Simulation summary

| crystal | space group | system | theory | remark | result |
|---|---|---|---|---|---|
| dinickel boride | I4/mcm | - | DFT-PBEsol | not checked against measurements | Fermi surface area (both spin channels included) 39.7 Å⁻²; average Fermi velocity 3.91 ×10⁵ m/s; N(EF) 0.595 states/(eV atom) |
| gas-phase dissociative electron attachment e⁻ + pyrimidine → C4H3N2 (SMILES [c]1cncnc1) + H⁻ | - | - | PBE0-D3(BJ)//ωB97X-D3(BJ) | not checked against measurements | thermodynamic threshold energy at 0 K 4.15 eV |
| bare α-quartz SiO2(0001), closed by siloxane bridges | - | band of the antisymmetric Si-O stretch of O bonded to Hf and two Si (the higher in wavenumber of 2 such; one mode per cell) at the reacting site after the step HfCl4 → HfCl3* + Cl*, 1.4 nm² supercell | DFT-PBEsol | not checked against measurements; the product may have lower forms | out-of-plane IR intensity per cell 26 km/mol |
| amorphous In-Ga mixed oxide with a molar In-to-Ga ratio of 3:1 | - | O atom (bonded to 3 Ga; 3.66 Å from the defect) at interstitial H (charge +1; as a hydroxyl; nearest metals Ga at 2.4 Å, In at 2.5 Å, Ga at 2.5 Å, In at 2.6 Å and In at 3.3 Å) | LAK on r2SCAN geometries | such values missed their lab check; a learned potential made the glass | oxygen-17 quadrupolar coupling C_Q 3.30 MHz |